Simulation summary

1. [Sn(OH)(H<sub>2</sub>O)<sub>3</sub>]⁺ cation in water, distorted seesaw, singlet: B3LYP-D4/C-PCM with no outer waters Sn–O(hydroxo) bond length 2.058 angstrom, length of the shortest Sn–OH₂ bond 2.362 angstrom, Sn–H2O bond length (max) 2.512 angstrom